Formula, Space group, Method, Average distance from K to its 9 nearest neighbors [Å]
KRbGeI₄, "Cmcm, #63", HSE06, 3.969